Calculated properties

Task: estimate the DFT-HSE06 result for interstitial H in amorphous In-Ga-Mg oxide (In:Ga:Mg = 1:1:1) (18 sampled sites that can trap electrons, Fermi level at the conduction band minimum) (remark: a learned potential made the glass; not checked against measurements).
Answer: sites stable in the +1 charge state, as a share of all sites 89 % and sites stable in the -1 charge state, as a share of all sites 11 %

Task: estimate the DFT-HSE06 result for interstitial H in amorphous In-W-O with an In/W atomic ratio of 14/1 (sample size 18 (sites that can act as electron traps), Fermi level at E_C) (remark: a learned potential made the glass; not checked against measurements; single trapped electrons weren't searched, and may be lower in hybrids).
Answer: sites stable in the +1 charge state, as a share of all sites 100 %

Task: estimate the DD-PBE0 result for an O vacancy holding one H in amorphous In-Ti oxide (In:Ti = 5:1) (11 sampled sites that can trap electrons, Fermi level at the conduction band minimum) (remark: a learned potential made the glass; not checked against measurements; single trapped electrons weren't searched, and may be lower in hybrids).
Answer: sites stable in the +1 charge state, as a share of all sites 100 %